Compound & observed & Functional & Calculated bandgap energy [eV] \\
\hline
spinel zinc iron oxide & band gap 1.9 eV (spinel) & GGA-PBE & 0.37 \\